PBE run on Sc5In2N7 (R-3m) finished: harmonic mean of the directional hole effective masses = 0.412 m0
PBE run on Al2MoO6 (P42/mnm) finished: harmonic mean of the directional hole effective masses = 1.816 m0, Hill-averaged shear modulus GH = 122.6 GPa, isotropic Young's modulus in the Voigt–Reuss–Hill (VRH) scheme = 307.2 GPa, elastic modulus C11 = 287.0 GPa, elastic modulus C12 = 170.8 GPa